* orthorhombic ordered Cs$_{0.75}$Rb$_{0.25}$Cl (Cmmm), neutral antisite Cs on the Rb sublattice (Cs$_{\mathrm{Rb}}$), 32-atom supercell: DFT (PBE) average nearest-neighbor outward relaxation at the defect site 0.053 Å, maximum host-atom displacement Δr$_{max}$ 0.053 Å
* monoclinic BiSb$_{3}$Se$_{3}$Te$_{3}$ (Cm), neutral Se monovacancy (V$_{\mathrm{Se}}$) (site 3 of 3), 30-atom supercell: PBE+D3(BJ) average nearest-neighbor outward relaxation at the defect site -0.180 Å, maximum host-atom displacement Δr$_{max}$ 0.538 Å
* SiGe15 (P3m1), neutral Ge vacancy (site 9 of 15), 48-atom cell: DFT (PBEsol) average nearest-neighbor outward relaxation at the defect site -0.472 Å, maximum host-atom displacement Δr$_{max}$ 0.591 Å
* rhombohedral MgO$_{6}$Zn$_{5}$ (R3), neutral O monovacancy (V$_{\mathrm{O}}$) (site 3 of 4), 24-atom supercell: r2SCAN meta-GGA average nearest-neighbor outward relaxation at the defect site -0.134 Å, maximum host-atom displacement Δr$_{max}$ 0.198 Å
* rock-salt CTa (Fm$\bar{3}$m), neutral Ta monovacancy (V$_{\mathrm{Ta}}$), 32-atom supercell: r2SCAN meta-GGA average nearest-neighbor outward relaxation at the defect site 0.019 Å, maximum host-atom displacement Δr$_{max}$ 0.067 Å
* rhombohedral ordered PbS$_{0.5}$Te$_{0.5}$ (R$\bar{3}$m), neutral S monovacancy (V$_{\mathrm{S}}$), 28-atom supercell: DFT (PBEsol) average nearest-neighbor outward relaxation at the defect site -0.052 Å, maximum host-atom displacement Δr$_{max}$ 0.068 Å
* monoclinic Pb$_{4}$SnTe$_{5}$ (C2/m), neutral antisite Sn on the Te sublattice (Sn$_{\mathrm{Te}}$) (next to 5 Pb and 1 Sn), 30-atom supercell: DFT (PBEsol) average nearest-neighbor outward relaxation at the defect site -0.110 Å, maximum host-atom displacement Δr$_{max}$ 0.208 Å
* Al5P3As2 (R3m), neutral Al-on-As antisite (site 2 of 2), 30-atom cell: DFT (PBEsol) average nearest-neighbor outward relaxation at the defect site 0.079 Å, maximum host-atom displacement Δr$_{max}$ 0.213 Å
* YGa2 (P6/mmm), neutral Ga vacancy, 24-atom cell: r2SCAN meta-GGA average nearest-neighbor outward relaxation at the defect site -0.210 Å, maximum host-atom displacement Δr$_{max}$ 0.210 Å
* W4S5Se3 (Pm), neutral W vacancy (site 2 of 4), 24-atom cell: PBE+D3(BJ) average nearest-neighbor outward relaxation at the defect site -0.034 Å, maximum host-atom displacement Δr$_{max}$ 0.490 Å
* orthorhombic MgTe (Cmc2$_{1}$), neutral Te monovacancy (V$_{\mathrm{Te}}$), 32-atom supercell at +1.5% (10$\bar{1}$0) epitaxial strain: DFT (PBE) average nearest-neighbor outward relaxation at the defect site -0.339 Å, maximum host-atom displacement Δr$_{max}$ 0.498 Å
* tetragonal Al$_{9}$Ti$_{2}$W (P4/mmm), neutral antisite W on the Al sublattice (W$_{\mathrm{Al}}$) (site 3 of 4), 24-atom supercell: DFT (PBEsol) average nearest-neighbor outward relaxation at the defect site -0.039 Å, maximum host-atom displacement Δr$_{max}$ 0.065 Å
* ScTaO4 (Cmmm), neutral O vacancy (next to 2 Sc and 1 Ta), 24-atom cell: DFT (PBE) average nearest-neighbor outward relaxation at the defect site 0.060 Å, maximum host-atom displacement Δr$_{max}$ 0.158 Å
* rhombohedral GePtTi (R3m), neutral Ti monovacancy (V$_{\mathrm{Ti}}$), 24-atom supercell at -0.5% (111) epitaxial strain: DFT (PBEsol) average nearest-neighbor outward relaxation at the defect site -0.001 Å, maximum host-atom displacement Δr$_{max}$ 0.041 Å
* tetragonal AsBeLi (P4/nmm), neutral As monovacancy (V$_{\mathrm{As}}$), 48-atom supercell: DFT (PBE) average nearest-neighbor outward relaxation at the defect site -0.089 Å, maximum host-atom displacement Δr$_{max}$ 0.179 Å
* monoclinic GeN$_{4}$Si$_{2}$ (P2$_{1}$/m), neutral antisite Si on the Ge sublattice (Si$_{\mathrm{Ge}}$), 28-atom supercell: DFT (PBEsol) average nearest-neighbor outward relaxation at the defect site -0.075 Å, maximum host-atom displacement Δr$_{max}$ 0.080 Å
* tetragonal ordered Ga$_{0.5}$Al$_{0.5}$P (P$\bar{4}$m2), neutral antisite Al on the Ga sublattice (Al$_{\mathrm{Ga}}$), 32-atom supercell: DFT (PBE) average nearest-neighbor outward relaxation at the defect site -0.005 Å, maximum host-atom displacement Δr$_{max}$ 0.005 Å
* monoclinic ordered MgGe$_{0.5}$Si$_{0.5}$N$_{2}$ (Pc), neutral antisite Ge on the Mg sublattice (Ge$_{\mathrm{Mg}}$) (site 2 of 2), 32-atom supercell: DFT (PBE) average nearest-neighbor outward relaxation at the defect site 0.142 Å, maximum host-atom displacement Δr$_{max}$ 0.510 Å
* monoclinic ordered Hf$_{0.5}$Zr$_{0.5}$SiO$_{4}$ (Pm), neutral Si monovacancy (V$_{\mathrm{Si}}$) (site 2 of 2), 24-atom supercell: DFT (PBE) average nearest-neighbor outward relaxation at the defect site 0.212 Å, maximum host-atom displacement Δr$_{max}$ 0.483 Å
* rhombohedral GeSb$_{2}$Te$_{4}$ (R3m), neutral Te monovacancy (V$_{\mathrm{Te}}$) (next to 3 Ge), 28-atom supercell: rev-vdW-DF2 average nearest-neighbor outward relaxation at the defect site 0.075 Å, maximum host-atom displacement Δr$_{max}$ 0.287 Å
* WRu2IrO8 (Cmmm), neutral O vacancy (next to 1 Ir and 2 Ru), 24-atom cell: DFT (PBEsol) average nearest-neighbor outward relaxation at the defect site -0.313 Å, maximum host-atom displacement Δr$_{max}$ 0.493 Å
* triclinic CdPb$_{5}$S$_{5}$Te (P1), neutral Pb monovacancy (V$_{\mathrm{Pb}}$) (site 3 of 5), 24-atom supercell: DFT (PBE) average nearest-neighbor outward relaxation at the defect site 0.061 Å, maximum host-atom displacement Δr$_{max}$ 0.203 Å
* chalcopyrite AgInS$_{2}$, neutral antisite In on the Ag sublattice (In$_{\mathrm{Ag}}$), 32-atom supercell: r2SCAN meta-GGA average nearest-neighbor outward relaxation at the defect site 0.254 Å, maximum host-atom displacement Δr$_{max}$ 0.267 Å
* tetragonal Ge$_{2}$LaPd$_{2}$ (I4/mmm), neutral antisite La on the Pd sublattice (La$_{\mathrm{Pd}}$), 25-atom supercell: r2SCAN meta-GGA average nearest-neighbor outward relaxation at the defect site 0.302 Å, maximum host-atom displacement Δr$_{max}$ 0.314 Å